With PBEsol, we obtain for Cl interstitial in an Ru(0001)/amorphous HfO2/Ru(0001) stack (interface #1, 1.8 Å from the electrode's outermost atomic layer, 10.5×10¹³/cm²) (remark: one site in one model; only its sign was checked against measurements) a shift of the electron barrier (positive if the effective work function rises) of 0.02 eV.
With r2SCAN, we obtain for interstitial H in a heterostructure of amorphous ZrO2 between TiN(001) electrodes carrying 5.2 extra O per square nanometre (depth in electrode 2.7 Å (from interface 1), sheet density 8.6×10¹³ cm⁻²) (remark: one site in one model; only its sign was checked against measurements) a shift of the electron barrier (positive if the effective work function rises) of -0.04 eV.
With HSE06, we obtain for F on O's site in a stack of monoclinic HfO2(001) between Ti3AlC(001) electrodes (distance to the outermost electrode plane 5.4 Å, interface 1, in HfO2 (monoclinic), coordination 3 Hf, sheet density 7.5×10¹³ cm⁻²) (remark: one site in one model; run without spin; only its sign was checked against measurements) a shift of the electron barrier (positive if the effective work function rises) of 0.12 eV.
With HSE06, we obtain for a Ti vacancy in a stack of amorphous HfO2 and amorphous SiO2 between TiN(001) electrodes with 1.7 more O per nm² (4.2 Å inside the electrode from interface 1 (with the amorphous HfO2), at a site bonded to 6 N, 8.6×10¹³ per cm²) (remark: one site in one model; only its sign was checked against measurements) a shift of the electron barrier (positive if the effective work function rises) of -0.04 eV.
Calculations on Hf on Mo's site in a stack of monoclinic HfO2(010) between Mo(110) electrodes with 5.6 more O per nm² (interface 1, first electrode layer from the oxide, 9 molybdenum and 2 oxygen neighbours, N = 9.4×10¹³ cm⁻²) with LAK (remark: one site in one model; only its sign was checked against measurements) yield a shift of the electron barrier (positive if the effective work function rises) of 0.00 eV.
Calculations on interstitial C in a TiN(001)/m-HfO2(010)/TiN(001) stack with an excess of 3.7 O per nm² (outer atomic plane of the electrode at interface 1, 9.4·10¹³ per square centimeter) with LAK (remark: one site in one model; another form of the defect shifts it differently; only its sign was checked against measurements) yield a shift of the electron barrier (positive if the effective work function rises) of 0.04 eV.